Simulation summary

pristine tungsten (110) substrate, reacted H2 (split into 2 × H (on W)), adsorbate coverage of 0.88 per nm² by r2SCAN on r2SCAN+rVV10 geometries (remark: other products may be lower) → work function with the adsorbate 4.86 eV